{"formula": "non-crystalline In–Ga–Zn oxide with [In]:[Ga]:[Zn] = 1:1:2", "case": "O atom (bonded to 3 In and 1 Zn; 2.63 Å from the defect) at an O vacancy holding two H (charge 0; as two H on metals; the missing O was bonded to 1 In, 1 Ga and 2 Zn; nearest metals In at 2.1 Å, Zn at 2.1 Å, Zn at 2.1 Å, Ga at 2.5 Å and Zn at 3.4 Å)", "xc": "LAK on r2SCAN geometries", "remark": "such values missed their lab check; a learned potential made the glass", "C_Q(¹⁷O) [MHz]": 1.45}
{"formula": "a-InGaZnO4 (cooling rate 3 K/ps)", "case": "O atom (bonded to 1 In and 3 Zn; 2.09 Å from the defect) at interstitial H (charge -1; as a hydroxyl; nearest metals Zn at 2.5 Å, In at 2.5 Å, Zn at 2.5 Å, In at 2.6 Å and Zn at 2.6 Å)", "xc": "HSE06 on r2SCAN geometries", "remark": "such values missed their lab check; a learned potential made the glass; it may ionize in a larger cell; metals trap two of the electrons, and in HSE06 such forms are almost never as stable as charge +1; includes a lasting rearrangement of the glass", "C_Q(¹⁷O) [MHz]": 2.38}
{"formula": "non-crystalline In-Ga oxide of metal composition In:Ga = 1:5", "case": "O atom (bonded to 3 Ga; 3.72 Å from the defect) at interstitial H (charge -1; as H on metal; nearest metals Ga at 1.6 Å, Ga at 1.7 Å, Ga at 2.7 Å, Ga at 3.1 Å and Ga at 3.1 Å)", "xc": "HSE06 on r2SCAN geometries", "remark": "such values missed their lab check; a learned potential made the glass; usually not the lowest form at this charge", "C_Q(¹⁷O) [MHz]": 6.31}
{"formula": "amorphous In-Ga-Zn oxide (In:Ga:Zn = 2:3:1)", "case": "O atom (bonded to 3 In and 1 Zn; to 2 In and 1 Ga without the defect; 2.79 Å from the defect) at interstitial H (charge -1; as a hydroxyl; nearest metals In at 2.6 Å, Ga at 2.6 Å, In at 2.7 Å, Ga at 2.8 Å and In at 2.8 Å)", "xc": "LAK on r2SCAN geometries", "remark": "such values missed their lab check; a learned potential made the glass; metals trap two of the electrons, and in HSE06 such forms are almost never as stable as charge +1; includes a lasting rearrangement of the glass", "C_Q(¹⁷O) [MHz]": -3.36}
{"formula": "non-crystalline In-Ga oxide of metal composition In:Ga = 2:1", "case": "O atom (bonded to 2 In and 1 Ga; to 3 In and 1 Ga without the defect; 3.93 Å from the defect) at an O vacancy holding one H (charge -1; as H on metal; the missing O was bonded to 2 In and 2 Ga; nearest metals In at 1.9 Å, Ga at 1.9 Å, Ga at 2.1 Å, In at 2.6 Å and Ga at 3.5 Å)", "xc": "HSE06 on r2SCAN geometries", "remark": "such values missed their lab check; a learned potential made the glass; metals trap two of the electrons, and in HSE06 such forms are almost never as stable as charge +1", "C_Q(¹⁷O) [MHz]": 3.21}
{"formula": "non-crystalline Ga-Zn oxide of metal composition Ga:Zn = 2:1", "case": "O atom (bonded to 2 Ga and 1 Zn at 1.81 to 1.88 Å), non-defective cell, melt-quench realization 5", "xc": "LAK on r2SCAN geometries", "remark": "such values missed their lab check; a learned potential made the glass", "C_Q(¹⁷O) [MHz]": 3.76}
{"formula": "non-crystalline Ga2O3", "case": "O atom (bonded to 3 Ga at 1.85 to 1.89 Å) (the lower in coupling of 2 such), non-defective cell, melt-quench realization 7", "xc": "r2SCAN with semicore states", "remark": "such values missed their lab check; a learned potential made the glass", "C_Q(¹⁷O) [MHz]": 5.55}
{"formula": "non-crystalline In-Ga oxide of metal composition In:Ga = 1:2", "case": "O atom (bonded to 2 In and 2 Ga; 2.43 Å from the defect) at an O vacancy holding one H (charge +1; as H on metal; the missing O was bonded to 3 In and 1 Ga; nearest metals Ga at 1.9 Å, In at 2.1 Å, In at 2.3 Å, In at 2.7 Å and In at 3.6 Å)", "xc": "HSE06 on r2SCAN geometries", "remark": "such values missed their lab check; a learned potential made the glass", "C_Q(¹⁷O) [MHz]": 3.16}
{"formula": "amorphous In-Ga-Zn oxide (In:Ga:Zn = 2:1:3)", "case": "O atom (bonded to 1 In, 1 Ga and 1 Zn at 1.84 to 2.18 Å), defect-free, quenched sample 7", "xc": "LAK on r2SCAN geometries", "remark": "such values missed their lab check; a learned potential made the glass", "C_Q(¹⁷O) [MHz]": -4.00}
{"formula": "non-crystalline In–Ga–Zn oxide with [In]:[Ga]:[Zn] = 10:1:1", "case": "O atom (bonded to 4 In; 3.21 Å from the defect) at an O vacancy holding one H (charge +1; as H on metal; the missing O was bonded to 2 In and 1 Ga; nearest metals Ga at 2.0 Å, In at 2.3 Å, In at 2.7 Å, Zn at 3.7 Å and Ga at 3.8 Å)", "xc": "HSE06 on r2SCAN geometries", "remark": "such values missed their lab check; a learned potential made the glass", "C_Q(¹⁷O) [MHz]": 2.67}
{"formula": "non-crystalline In-Zn oxide of metal composition In:Zn = 1:2", "case": "O atom (bonded to 3 In and 1 Zn; to 3 In without the defect; 2.84 Å from the defect) at an O vacancy with one H 4.2 Å away (charge -1; as H on metal; the missing O was bonded to 2 In and 2 Zn; the metals nearest to the vacant site are In at 1.6 Å, Zn at 2.0 Å, Zn at 2.5 Å, In at 3.1 Å and Zn at 3.3 Å)", "xc": "LAK on r2SCAN geometries", "remark": "such values missed their lab check; a learned potential made the glass; it may ionize in a larger cell; metals trap two of the electrons, and in HSE06 such forms are almost never as stable as charge +1", "C_Q(¹⁷O) [MHz]": -2.20}
{"formula": "non-crystalline In-Zn oxide of metal composition In:Zn = 1:1", "case": "O atom (bonded to 2 In and 2 Zn at 1.98 to 2.27 Å), non-defective cell, melt-quench realization 6", "xc": "LAK on r2SCAN geometries", "remark": "such values missed their lab check; a learned potential made the glass", "C_Q(¹⁷O) [MHz]": -1.78}